1. BaCu2Se2 [Pnma]: r²SCAN average Bader volume per Ba atom 25.3 Å³, average Bader volume per Cu atom 14.6 Å³, average Bader volume per Se atom 26.9 Å³
2. YCoGe [P4/nmm]: r²SCAN average Bader volume per Y atom 16.5 Å³, average Bader volume per Co atom 14.1 Å³, average Bader volume per Ge atom 25.1 Å³
3. Cs2Pt(CN)4 [Imma]: r²SCAN average Bader volume per Cs atom 37.0 Å³, average Bader volume per Pt atom 23.8 Å³, average Bader volume per C atom 11.7 Å³, average Bader volume per N atom 22.8 Å³
4. Nb(AsF6)F4 [P-1]: r2SCAN+rVV10 average Bader volume per Nb atom 9.0 Å³, average Bader volume per As atom 5.1 Å³, average Bader volume per F atom 14.4 Å³
5. TeSe [P1]: r2SCAN+rVV10 average Bader volume per Te atom 32.3 Å³, average Bader volume per Se atom 28.1 Å³
6. BaHgZnF6 [P312]: r²SCAN average Bader volume per Ba atom 26.8 Å³, average Bader volume per Hg atom 18.9 Å³, average Bader volume per Zn atom 8.5 Å³, average Bader volume per F atom 16.4 Å³
7. HfVGa [I4/mmm]: r²SCAN average Bader volume per Hf atom 16.1 Å³, average Bader volume per V atom 13.7 Å³, average Bader volume per Ga atom 21.4 Å³
8. LTT La2NiO4: r2SCAN+U average Bader volume per La atom 18.2 Å³, average Bader volume per Ni atom 8.1 Å³, average Bader volume per O atom 12.8 Å³
9. La5Ir2Ag2 [Cmce]: r²SCAN average Bader volume per La atom 24.2 Å³, average Bader volume per Ir atom 29.8 Å³, average Bader volume per Ag atom 35.3 Å³
10. Zr2Cu3 [P4/nmm]: r²SCAN average Bader volume per Zr atom 15.9 Å³, average Bader volume per Cu atom 16.0 Å³
11. AsPSe4 [C2/c]: r2SCAN+rVV10 average Bader volume per As atom 22.9 Å³, average Bader volume per P atom 15.3 Å³, average Bader volume per Se atom 34.5 Å³
12. CsNa2PSe4 [I-42m]: r2SCAN+rVV10 average Bader volume per Cs atom 37.2 Å³, average Bader volume per Na atom 11.3 Å³, average Bader volume per P atom 15.0 Å³, average Bader volume per Se atom 42.0 Å³
13. SrCuSn [Imm2]: r²SCAN average Bader volume per Sr atom 19.6 Å³, average Bader volume per Cu atom 21.7 Å³, average Bader volume per Sn atom 32.9 Å³
14. YFeSi2 [P2_1/m]: r²SCAN average Bader volume per Y atom 14.9 Å³, average Bader volume per Fe atom 14.2 Å³, average Bader volume per Si atom 18.0 Å³
15. LaZrNi2 [P4/mmm]: r²SCAN average Bader volume per La atom 22.7 Å³, average Bader volume per Zr atom 14.2 Å³, average Bader volume per Ni atom 19.5 Å³
16. Ca4SnBi2 [C2/m]: r2SCAN+rVV10 average Bader volume per Ca atom 16.6 Å³, average Bader volume per Sn atom 51.4 Å³, average Bader volume per Bi atom 55.8 Å³